crystal  space group  system  method  ΔH$_{sol}$(Mn on Ti site) [eV]  enthalpy of solution of Mn substituting for Ti at the solubility limit [eV]  volume change per Mn atom substituting for Ti [Å^3]
ordered TiGe$_{0.5}$Si$_{0.5}$  P2$_{1}$/m, monoclinic  Mn in dilute solid solution  DFT-PBEsol  0.69  1.45  -3.2